DFT results

c-silicon, aluminum–aluminum complex (Al(Si)–Al(Si)), charge -1, spin 1/2, about D3d symmetry, nucleus: Si with 4 Si at 2.35 to 2.36 Å, 3.74 Å from the atom with the most spin, mean of 6 alike by r²SCAN on HSE06 geometries (remark: the isotropic part lacks core polarization) => isotropic ²⁹Si hyperfine coupling a -19.0 MHz, axial ²⁹Si hyperfine coupling b (A∥ = a + 2b) -3.59 MHz